At the PBEsol level, trigonal Co₉FeNi₂ (P3m1) shows a volume of 10.4 Å3/atom.

According to HSE03, MgZnSe2 (P-6m2) has a calculated minimum direct band gap of 0.831 eV.

According to PBEsol, Ta3PdAu2 (P4/mmm) has an incompressibility of 220 GPa.

According to MVS, rhombohedral CN₃Nb₃Ti (R3m) has a density of electronic states g(E) within roughly 0.2 eV on either side of the Fermi level of 0.339 states/eV per atom.

At the N12 level, cubic Br₃Cd₃Sb (Pm3̄m) shows an optical reflectance for 589 nm light of 29.28 %, a 589 nm refractive index of 2.869, a k at 589 nm of 1.121, a 193 nm refractive index of 1.387 and a k at 193 nm of 1.169.

According to Stillinger-Weber (force field), orthorhombic Cd₂SSeTe₂Zn₂ (Amm2) ((001) in-plane biaxial strain of -0.8%) has an E_strain of 0.903 meV atom⁻¹ and a mean in-plane normal stress in the tension-positive convention of -0.679 GPa.

Experiment gives unstrained GeO2 (quartz, P3121) a refractive index of 1.735. According to HSE06+BSE, α-cristobalite GeO2 (P41212) (+2% uniaxial strain along [100]) has a lowest direct exciton binding energy of 1.015 eV and a 589 nm refractive index with excitonic contributions included of 1.737.

According to r2SCAN, tetragonal Ca₂Cu₆P₅ (I4/mmm) (-2.4% biaxial strain in (001), no Poisson relaxation) has a density of electronic states g(E) within roughly 0.4 eV on either side of the Fermi level of 0.182 states/eV per atom, an E_strain of 14.42 meV atom⁻¹ and a mean in-plane normal stress in the tension-positive convention of -6.430 GPa.

According to LDA, C10H10O4Te2 (P-1) (at 0.5 GPa) has a calculated band-gap energy of 2.21 eV.

According to PET-OMat-S (machine-learned potential), tetragonal Fe₃Gd₄ReSi₄ (I4̄2m) has a modulus of rigidity (Hill average) of 37.27 GPa, a polycrystalline Young's modulus (Hill) of 93.35 GPa, an elastic constant C11 of 150.4 GPa, an elastic constant C12 of 12.69 GPa, an elastic constant C13 of 48.40 GPa and an elastic constant C33 of 67.15 GPa.

According to r2SCAN, Ca3LuNP2 (Immm) has a calculated band-gap energy of 0.75 eV.

At the GFN1-xTB (tight binding) level, Ti3VC4 (Cmmm) shows an incompressibility of 262 GPa.